Simulation summary

According to LAK on r2SCAN geometries, a Zn atom (neighbours O at 1.96, 1.97, 1.97 and 1.98 Å; H at 2.09 Å; nearest metal Zn at 2.96 Å; 2.09 Å from the defect) at interstitial H (charge 0; as H on metal; nearest metals Zn at 1.8 Å, Zn at 2.1 Å, Ga at 2.4 Å, Zn at 2.4 Å and Zn at 2.9 Å) in amorphous multicomponent oxide with In, Ga and Zn cations in a mole ratio of 1:1:4 (remark: a learned potential made the glass; the isotropic part lacks core polarization; this form is never the stable one in HSE06) has an isotropic ⁶⁷Zn hyperfine coupling constant of -17.2 MHz, a principal ⁶⁷Zn hyperfine coupling constant of smallest magnitude of -12.4 MHz, an intermediate-magnitude principal component of the zinc-67 hyperfine interaction of -19.3 MHz and a ⁶⁷Zn HFC tensor principal value of greatest magnitude of -19.9 MHz.
At the HSE06 on r2SCAN geometries level, a Zn atom (neighbours O at 1.89, 1.99 and 2.00 Å; nearest metal Zn at 2.85 Å; 2.96 Å from the defect) at an O vacancy (charge +1; the missing O was bonded to 2 Ga and 1 Zn; nearest metals Ga at 1.7 Å, Ga at 2.9 Å, Zn at 3.0 Å, Ga at 3.0 Å and Ga at 3.7 Å) in non-crystalline Ga-Zn oxide of metal composition Ga:Zn = 1:1 (remark: not checked against measurements; a learned potential made the glass; the isotropic part lacks core polarization; this form is never the stable one in HSE06) shows an isotropic ⁶⁷Zn hyperfine coupling constant of 2.4 MHz, a principal ⁶⁷Zn hyperfine coupling constant of smallest magnitude of 2.1 MHz, an intermediate-magnitude principal component of the zinc-67 hyperfine interaction of 2.1 MHz and a ⁶⁷Zn HFC tensor principal value of greatest magnitude of 2.9 MHz.
According to r²SCAN, a Zn atom (neighbours O at 1.92, 1.96, 2.08, 2.08 and 2.19 Å; nearest metal Zn at 2.61 Å; 3.9 Å from the defect) at interstitial H (charge 0; as H on metal; nearest metals In at 1.9 Å, Ga at 2.0 Å, Zn at 2.4 Å, In at 3.5 Å and Zn at 3.6 Å) in amorphous multicomponent oxide with In, Ga and Zn cations in a mole ratio of 3:1:1 (remark: a learned potential made the glass; the structure isn't a minimum in HSE06; the isotropic part lacks core polarization; this form is never the stable one in HSE06) has an isotropic ⁶⁷Zn hyperfine coupling constant of -21.9 MHz, a principal ⁶⁷Zn hyperfine coupling constant of smallest magnitude of -16.6 MHz, an intermediate-magnitude principal component of the zinc-67 hyperfine interaction of -21.7 MHz and a ⁶⁷Zn HFC tensor principal value of greatest magnitude of -27.3 MHz.
At the r²SCAN level, a Zn atom (neighbours O at 1.92, 1.94 and 1.95 Å; nearest metal Ga at 2.89 Å; 1.7 Å from the defect) at an O vacancy (charge +1; the missing O was bonded to 2 Ga and 1 Zn; nearest metals Ga at 1.6 Å, Zn at 1.7 Å, Ga at 2.1 Å, Zn at 3.6 Å and Zn at 3.6 Å) in amorphous InGaZnO4 (cooled at 3 K/ps) (remark: not checked against measurements; a learned potential made the glass; the isotropic part lacks core polarization; this form is never the stable one in HSE06) shows an isotropic ⁶⁷Zn hyperfine coupling constant of 128 MHz, a principal ⁶⁷Zn hyperfine coupling constant of smallest magnitude of 118 MHz, an intermediate-magnitude principal component of the zinc-67 hyperfine interaction of 121 MHz and a ⁶⁷Zn HFC tensor principal value of greatest magnitude of 144 MHz.
According to HSE06 on r2SCAN geometries, a Zn atom (neighbours O at 1.94, 2.10, 2.10, 2.11 and 2.19 Å; H at 1.89 Å; nearest metal Zn at 2.84 Å; 1.89 Å from the defect) at interstitial H (charge 0; as H on metal; nearest metals Zn at 1.7 Å, Zn at 1.9 Å, Zn at 2.7 Å, In at 3.0 Å and Zn at 3.1 Å) in amorphous In-Ga-Zn oxide (In:Ga:Zn = 3:1:2) (remark: a learned potential made the glass; the structure isn't a minimum in HSE06; the isotropic part lacks core polarization; this form is never the stable one in HSE06) has an isotropic ⁶⁷Zn hyperfine coupling constant of -18.3 MHz, a principal ⁶⁷Zn hyperfine coupling constant of smallest magnitude of -9.0 MHz, an intermediate-magnitude principal component of the zinc-67 hyperfine interaction of -21.9 MHz and a ⁶⁷Zn HFC tensor principal value of greatest magnitude of -23.9 MHz.
At the r²SCAN level, a Zn atom (neighbours O at 2.00, 2.04, 2.09, 2.11 and 2.37 Å; H at 1.74 Å; nearest metal Zn at 2.78 Å; 1.74 Å from the defect) at interstitial H (charge 0; as H on metal; nearest metals Zn at 1.7 Å, Zn at 1.8 Å, Zn at 2.8 Å, Zn at 2.9 Å and In at 2.9 Å) in non-crystalline In-Zn oxide of metal composition In:Zn = 1:3 (remark: a learned potential made the glass; the structure isn't a minimum in HSE06; the isotropic part lacks core polarization; this form is never the stable one in HSE06) shows an isotropic ⁶⁷Zn hyperfine coupling constant of -43.3 MHz, a principal ⁶⁷Zn hyperfine coupling constant of smallest magnitude of -27.6 MHz, an intermediate-magnitude principal component of the zinc-67 hyperfine interaction of -43.2 MHz and a ⁶⁷Zn HFC tensor principal value of greatest magnitude of -59.0 MHz.
According to LAK on r2SCAN geometries, a Zn atom (neighbours O at 1.92, 1.98, 2.02 and 2.04 Å; nearest metal Ga at 2.89 Å; 4.64 Å from the defect) at an O vacancy holding two H (charge +1; as H2; the missing O was bonded to 3 Ga; nearest metals Ga at 1.9 Å, Ga at 2.4 Å, Ga at 2.8 Å, Ga at 3.0 Å and Ga at 3.2 Å) in amorphous multicomponent oxide with In, Ga and Zn cations in a mole ratio of 1:4:1 (remark: not checked against measurements; a learned potential made the glass; the isotropic part lacks core polarization; this form is never the stable one in HSE06) has an isotropic ⁶⁷Zn hyperfine coupling constant of 9.5 MHz, a principal ⁶⁷Zn hyperfine coupling constant of smallest magnitude of 8.9 MHz, an intermediate-magnitude principal component of the zinc-67 hyperfine interaction of 9.3 MHz and a ⁶⁷Zn HFC tensor principal value of greatest magnitude of 10.3 MHz.
According to LAK on r2SCAN geometries, a Zn atom (neighbours O at 1.88, 1.90 and 1.97 Å; H at 1.66 Å; nearest metal Zn at 2.77 Å; 1.66 Å from the defect) at interstitial H (charge 0; as H on metal; nearest metals Zn at 1.7 Å, In at 2.2 Å, Zn at 2.3 Å, Zn at 2.7 Å and In at 3.2 Å) in non-crystalline In-Zn oxide of metal composition In:Zn = 1:2 (remark: a learned potential made the glass; the structure isn't a minimum in HSE06; the isotropic part lacks core polarization; this form is never the stable one in HSE06) has an isotropic ⁶⁷Zn hyperfine coupling constant of -56.1 MHz, a principal ⁶⁷Zn hyperfine coupling constant of smallest magnitude of -32.4 MHz, an intermediate-magnitude principal component of the zinc-67 hyperfine interaction of -60.0 MHz and a ⁶⁷Zn HFC tensor principal value of greatest magnitude of -76.1 MHz.
According to HSE06 on r2SCAN geometries, a Zn atom (neighbours O at 1.88, 1.93 and 1.95 Å; nearest metal In at 2.73 Å; 1.98 Å from the defect) at an O vacancy (charge +1; the missing O was bonded to 1 In and 3 Zn; nearest metals In at 1.6 Å, Zn at 2.0 Å, Zn at 2.2 Å, Zn at 2.6 Å and Zn at 3.0 Å) in amorphous In-Ga-Zn oxide (In:Ga:Zn = 5:1:6) (remark: not checked against measurements; a learned potential made the glass; the isotropic part lacks core polarization; this form is never the stable one in HSE06) has an isotropic ⁶⁷Zn hyperfine coupling constant of 58.6 MHz, a principal ⁶⁷Zn hyperfine coupling constant of smallest magnitude of 48.5 MHz, an intermediate-magnitude principal component of the zinc-67 hyperfine interaction of 54.6 MHz and a ⁶⁷Zn HFC tensor principal value of greatest magnitude of 72.7 MHz.
According to HSE06 on r2SCAN geometries, a Zn atom (neighbours O at 1.94, 1.96, 1.98, 2.11 and 2.44 Å; nearest metal Zn at 2.69 Å; 4.85 Å from the defect) at an O vacancy (charge +1; the missing O was bonded to 1 Ga and 2 Zn; nearest metals Zn at 1.4 Å, Ga at 1.8 Å, Zn at 3.0 Å, Zn at 3.3 Å and Ga at 3.4 Å) in non-crystalline Ga-Zn oxide of metal composition Ga:Zn = 1:2 (remark: not checked against measurements; a learned potential made the glass; the isotropic part lacks core polarization; this form is never the stable one in HSE06) has an isotropic ⁶⁷Zn hyperfine coupling constant of 12.1 MHz, a principal ⁶⁷Zn hyperfine coupling constant of smallest magnitude of 11.2 MHz, an intermediate-magnitude principal component of the zinc-67 hyperfine interaction of 11.4 MHz and a ⁶⁷Zn HFC tensor principal value of greatest magnitude of 13.6 MHz.
At the LAK on r2SCAN geometries level, a Zn atom (neighbours O at 1.94, 1.99, 2.02 and 2.02 Å; nearest metal Zn at 2.89 Å; 4.64 Å from the defect) at an O vacancy (charge +1; the missing O was bonded to 2 Ga and 1 Zn; nearest metals Ga at 1.5 Å, Zn at 2.3 Å, Ga at 2.4 Å, Ga at 3.0 Å and Ga at 3.1 Å) in non-crystalline Ga-Zn oxide of metal composition Ga:Zn = 2:1 (remark: not checked against measurements; a learned potential made the glass; the isotropic part lacks core polarization; this form is never the stable one in HSE06) shows an isotropic ⁶⁷Zn hyperfine coupling constant of 11.2 MHz, a principal ⁶⁷Zn hyperfine coupling constant of smallest magnitude of 10.4 MHz, an intermediate-magnitude principal component of the zinc-67 hyperfine interaction of 11.0 MHz and a ⁶⁷Zn HFC tensor principal value of greatest magnitude of 12.3 MHz.
According to LAK on r2SCAN geometries, a Zn atom (neighbours O at 1.94, 1.96, 2.00 and 2.09 Å; nearest metal Ga at 2.86 Å; 4.67 Å from the defect) at an O vacancy holding one H (charge 0; as H on metal; the missing O was bonded to 1 Ga and 3 Zn; nearest metals Ga at 1.7 Å, Zn at 2.1 Å, Zn at 2.1 Å, Zn at 2.5 Å and Ga at 3.2 Å) in amorphous Ga-Zn oxide (Ga:Zn = 1:5) (remark: not checked against measurements; a learned potential made the glass; the isotropic part lacks core polarization; this form is never the stable one in HSE06) has an isotropic ⁶⁷Zn hyperfine coupling constant of 5.1 MHz, a principal ⁶⁷Zn hyperfine coupling constant of smallest magnitude of 4.6 MHz, an intermediate-magnitude principal component of the zinc-67 hyperfine interaction of 4.8 MHz and a ⁶⁷Zn HFC tensor principal value of greatest magnitude of 6.0 MHz.
At the HSE06 on r2SCAN geometries level, a Zn atom (neighbours O at 1.91, 2.04 and 2.08 Å; nearest metal Zn at 2.58 Å; 2.01 Å from the defect) with the most spin in its sphere at an O vacancy holding one H (charge 0; as H on metal; the missing O was bonded to 4 Zn; nearest metals Zn at 2.0 Å, Zn at 2.0 Å, Zn at 2.0 Å, Zn at 2.2 Å and Zn at 3.2 Å) in amorphous multicomponent oxide with In, Ga and Zn cations in a mole ratio of 1:3:6 (remark: not checked against measurements; a learned potential made the glass; it may ionize in a larger cell; the isotropic part lacks core polarization; this form is never the stable one in HSE06) shows an isotropic ⁶⁷Zn hyperfine coupling constant of 430 MHz, a principal ⁶⁷Zn hyperfine coupling constant of smallest magnitude of 418 MHz, an intermediate-magnitude principal component of the zinc-67 hyperfine interaction of 419 MHz and a ⁶⁷Zn HFC tensor principal value of greatest magnitude of 453 MHz.
According to LAK on r2SCAN geometries, a Zn atom (neighbours O at 1.84, 1.87 and 2.16 Å; nearest metal Zn at 2.81 Å; 2.08 Å from the defect) at an O vacancy (charge +1; the missing O was bonded to 1 In and 3 Zn; nearest metals Zn at 1.5 Å, Zn at 2.1 Å, In at 2.5 Å, Zn at 3.5 Å and Ga at 3.6 Å) in amorphous multicomponent oxide with In, Ga and Zn cations in a mole ratio of 2:1:2 (remark: not checked against measurements; a learned potential made the glass; it may ionize in a larger cell; the isotropic part lacks core polarization; this form is never the stable one in HSE06) has an isotropic ⁶⁷Zn hyperfine coupling constant of 56.6 MHz, a principal ⁶⁷Zn hyperfine coupling constant of smallest magnitude of 47.1 MHz, an intermediate-magnitude principal component of the zinc-67 hyperfine interaction of 53.1 MHz and a ⁶⁷Zn HFC tensor principal value of greatest magnitude of 69.7 MHz.
At the LAK on r2SCAN geometries level, a Zn atom (neighbours O at 1.93, 1.93, 2.03 and 2.04 Å; nearest metal Zn at 2.82 Å; 4.08 Å from the defect) at an O vacancy holding two H (charge +1; as two H on metals; the missing O was bonded to 4 Zn; nearest metals Zn at 1.8 Å, Zn at 1.9 Å, Zn at 2.3 Å, Zn at 2.4 Å and Zn at 3.1 Å) in non-crystalline In-Zn oxide of metal composition In:Zn = 1:5 (remark: a learned potential made the glass; the structure isn't a minimum in HSE06; the isotropic part lacks core polarization; this form is never the stable one in HSE06) shows an isotropic ⁶⁷Zn hyperfine coupling constant of -6.8 MHz, a principal ⁶⁷Zn hyperfine coupling constant of smallest magnitude of -2.2 MHz, an intermediate-magnitude principal component of the zinc-67 hyperfine interaction of -8.6 MHz and a ⁶⁷Zn HFC tensor principal value of greatest magnitude of -9.5 MHz.
According to HSE06 on r2SCAN geometries, a Zn atom (neighbours O at 1.93, 1.98, 2.09 and 2.25 Å; nearest metal Zn at 2.87 Å; 1.9 Å from the defect) at an O vacancy (charge +1; the missing O was bonded to 1 In and 2 Zn; nearest metals Zn at 1.9 Å, In at 2.0 Å, Zn at 2.4 Å, Zn at 2.8 Å and In at 3.4 Å) in amorphous multicomponent oxide with In, Ga and Zn cations in a mole ratio of 1:1:2 (remark: not checked against measurements; a learned potential made the glass; the isotropic part lacks core polarization; this form is never the stable one in HSE06) has an isotropic ⁶⁷Zn hyperfine coupling constant of 62.9 MHz, a principal ⁶⁷Zn hyperfine coupling constant of smallest magnitude of 55.8 MHz, an intermediate-magnitude principal component of the zinc-67 hyperfine interaction of 59.8 MHz and a ⁶⁷Zn HFC tensor principal value of greatest magnitude of 73.1 MHz.
According to r²SCAN, a Zn atom (neighbours O at 1.94, 2.01, 2.03 and 2.14 Å; nearest metal In at 2.71 Å; 2.43 Å from the defect) at an O vacancy holding one H (charge 0; as H on metal; the missing O was bonded to 2 In, 1 Ga and 1 Zn; nearest metals Ga at 2.0 Å, In at 2.1 Å, In at 2.2 Å, Zn at 2.4 Å and In at 3.4 Å) in amorphous In-Ga-Zn oxide (In:Ga:Zn = 5:1:3) (remark: not checked against measurements; a learned potential made the glass; the isotropic part lacks core polarization; this form is never the stable one in HSE06) has an isotropic ⁶⁷Zn hyperfine coupling constant of 50.5 MHz, a principal ⁶⁷Zn hyperfine coupling constant of smallest magnitude of 41.7 MHz, an intermediate-magnitude principal component of the zinc-67 hyperfine interaction of 43.9 MHz and a ⁶⁷Zn HFC tensor principal value of greatest magnitude of 65.8 MHz.
At the r²SCAN level, a Zn atom (neighbours O at 2.00, 2.06, 2.13 and 2.17 Å; H at 1.85 Å; nearest metal Ga at 3.01 Å; 1.85 Å from the defect) at interstitial H (charge 0; as H on metal; nearest metals Zn at 1.9 Å, Zn at 2.5 Å, Ga at 2.5 Å, Zn at 2.7 Å and Ga at 3.0 Å) in amorphous multicomponent oxide with In, Ga and Zn cations in a mole ratio of 1:3:2 (remark: a learned potential made the glass; the structure isn't a minimum in HSE06; the isotropic part lacks core polarization; this form is never the stable one in HSE06) shows an isotropic ⁶⁷Zn hyperfine coupling constant of -21.3 MHz, a principal ⁶⁷Zn hyperfine coupling constant of smallest magnitude of -4.8 MHz, an intermediate-magnitude principal component of the zinc-67 hyperfine interaction of -26.6 MHz and a ⁶⁷Zn HFC tensor principal value of greatest magnitude of -32.4 MHz.
At the HSE06 on r2SCAN geometries level, a Zn atom (neighbours O at 1.92, 1.95, 1.96 and 2.03 Å; nearest metal Zn at 2.87 Å; 4.13 Å from the defect) at an O vacancy (charge +1; the missing O was bonded to 1 In and 2 Zn; nearest metals Zn at 1.5 Å, In at 2.0 Å, Zn at 2.6 Å, Zn at 3.3 Å and Zn at 3.4 Å) in amorphous In-Ga-Zn oxide (In:Ga:Zn = 2:1:3) (remark: not checked against measurements; a learned potential made the glass; it may ionize in a larger cell; the isotropic part lacks core polarization; this form is never the stable one in HSE06) shows an isotropic ⁶⁷Zn hyperfine coupling constant of 28.4 MHz, a principal ⁶⁷Zn hyperfine coupling constant of smallest magnitude of 26.4 MHz, an intermediate-magnitude principal component of the zinc-67 hyperfine interaction of 27.2 MHz and a ⁶⁷Zn HFC tensor principal value of greatest magnitude of 31.5 MHz.
At the LAK on r2SCAN geometries level, a Zn atom (neighbours O at 1.87, 1.93 and 1.93 Å; nearest metal Ga at 3.13 Å; 2.02 Å from the defect) at an O vacancy holding two H (charge +1; as H2; the missing O was bonded to 1 In, 1 Ga and 1 Zn; nearest metals Ga at 2.0 Å, Zn at 2.0 Å, In at 2.9 Å, Ga at 3.1 Å and Ga at 3.2 Å) in amorphous In-Ga-Zn oxide (In:Ga:Zn = 1:2:1) (remark: not checked against measurements; a learned potential made the glass; the isotropic part lacks core polarization; this form is never the stable one in HSE06) shows an isotropic ⁶⁷Zn hyperfine coupling constant of 69.6 MHz, a principal ⁶⁷Zn hyperfine coupling constant of smallest magnitude of 61.9 MHz, an intermediate-magnitude principal component of the zinc-67 hyperfine interaction of 64.5 MHz and a ⁶⁷Zn HFC tensor principal value of greatest magnitude of 82.4 MHz.
At the LAK on r2SCAN geometries level, a Zn atom (neighbours O at 1.92, 2.00, 2.01 and 2.05 Å; nearest metal Ga at 2.99 Å; 2.05 Å from the defect) at an O vacancy holding one H (charge 0; as H on metal; the missing O was bonded to 1 Ga and 3 Zn; nearest metals Zn at 1.7 Å, Ga at 1.8 Å, Zn at 2.0 Å, In at 3.2 Å and Ga at 3.5 Å) in amorphous In-Ga-Zn oxide (In:Ga:Zn = 3:2:1) (remark: not checked against measurements; a learned potential made the glass; the isotropic part lacks core polarization; this form is never the stable one in HSE06) shows an isotropic ⁶⁷Zn hyperfine coupling constant of -10.4 MHz, a principal ⁶⁷Zn hyperfine coupling constant of smallest magnitude of -9.5 MHz, an intermediate-magnitude principal component of the zinc-67 hyperfine interaction of -9.8 MHz and a ⁶⁷Zn HFC tensor principal value of greatest magnitude of -11.8 MHz.
According to r²SCAN, a Zn atom (neighbours O at 1.94, 1.97, 1.98 and 2.00 Å; nearest metal Zn at 2.94 Å; 2.9 Å from the defect) at interstitial H (charge 0; as H on metal; nearest metals Zn at 2.0 Å, Zn at 2.1 Å, Ga at 2.8 Å, Zn at 2.9 Å and Ga at 3.0 Å) in amorphous In-Ga-Zn oxide (In:Ga:Zn = 2:2:1) (remark: a learned potential made the glass; the isotropic part lacks core polarization; this form is never the stable one in HSE06) has an isotropic ⁶⁷Zn hyperfine coupling constant of -4.4 MHz, a principal ⁶⁷Zn hyperfine coupling constant of smallest magnitude of -4.2 MHz, an intermediate-magnitude principal component of the zinc-67 hyperfine interaction of -4.4 MHz and a ⁶⁷Zn HFC tensor principal value of greatest magnitude of -4.5 MHz.